Computed values

Calculations on orthorhombic AuCuSn₂ (Imm2, #44) (ε_biax = +1.5% in the (100) plane) with PBE yield a longest Au–neighbour distance in the first coordination sphere of 2.940 angstrom and a strain perpendicular to the (100) plane of -1.708 %.